CsVP2S7 (space group C2, No. 5) by DFT-HSE06 => ΔHf -0.80 eV atom⁻¹
RuRhNi2Cu8 (space group I4/mmm, No. 139) by mBEEF (remark: doubtful: it includes the strain energy of another functional's geometry) => ΔHf 0.11 eV atom⁻¹
Hf2Sn3S9Se (space group Cm, No. 8) by PET-MAD-S 1.6+D3(BJ) (machine-learned potential) => ΔHf -1.08 eV atom⁻¹
BaV2O6 (space group C2/m) by MS0 (remark: doubtful: it includes the strain energy of another functional's geometry) => ΔHf -2.73 eV atom⁻¹ [experiment: BaV2O6 (C222): formation enthalpy = -2282 kJ/mol (298 K)]